| Formula | Symmetry | Case | Functional | D(E) averaged from about 0.4 eV below to about 0.4 eV above E_F [states/eV per atom] |
|---|---|---|---|---|
| Sc10Sb3Te3 | P-62m | Cl substituting for Te, 1 in 6 | DFT (PBEsol) | 0.840 |
| TaTiGe | P31m | Nb_Ti, 1/9 substitution | hybrid DFT (HSE06) | 0.594 |